Calculated properties

gas-phase dissociative ionization e⁻ + GaMe2(hfac) → GaMe(hfac) + CH3⁺ + 2 e⁻, hfac: hexafluoroacetylacetonato | B2GP-PLYP-D3(BJ)//ωB97X-D3(BJ) (remark: not checked against measurements) | thermochemical reaction threshold ΔE(0 K): 12.77 eV
reaction Zr(SiH$_{3}$)Cl$_{3}$(g) + e⁻ → Zr(SiH$_{3}$)Cl$_{2}$⁺(g, rearranged) + Cl⁻(g) + e⁻ | PBE0-D3(BJ)//ωB97X-D3(BJ) (remark: not checked against measurements) | thermochemical reaction threshold ΔE(0 K): 8.61 eV
gas-phase dissociative ionization e⁻ + SiH3(nBu) → SiH3 + nBu⁺ (rearranged) + 2 e⁻ | B2GP-PLYP-D3(BJ)//ωB97X-D3(BJ) (remark: not checked against measurements) | thermochemical reaction threshold ΔE(0 K): 10.59 eV
the gas-phase dissociative ionization e⁻ + Si(OEt)3 → Si(OEt)2 + OEt⁺ (rearranged) + 2 e⁻ | B2GP-PLYP-D3(BJ)//ωB97X-D3(BJ) (remark: not checked against measurements) | thermochemical reaction threshold ΔE(0 K): 9.14 eV
SH⁻ formation via Bi atom loss upon electron attachment to gas-phase Bi(SH) | ωB97M-V//ωB97X-D3(BJ) (remark: not checked against measurements) | thermochemical reaction threshold ΔE(0 K): 0.04 eV
the gas-phase dissociative electron attachment e⁻ + ZrCl4(CO) → ZrCl4⁻ + CO | ωB97M-V//ωB97X-D3(BJ) (remark: not checked against measurements) | thermochemical reaction threshold ΔE(0 K): -1.46 eV
gas-phase dissociative electron attachment e⁻ + Pd(acac) → Pd + acac⁻, acac: acetylacetonato | PBE0-D3(BJ)//ωB97X-D3(BJ) (remark: not checked against measurements) | thermochemical reaction threshold ΔE(0 K): -0.06 eV
gas-phase ion-pair formation e⁻ + Se(NH2)(OiPr) → Se(NH2)⁻ + OiPr⁺ (rearranged) + e⁻ | ωB97M-V//ωB97X-D3(BJ) (remark: not checked against measurements) | thermochemical reaction threshold ΔE(0 K): 6.50 eV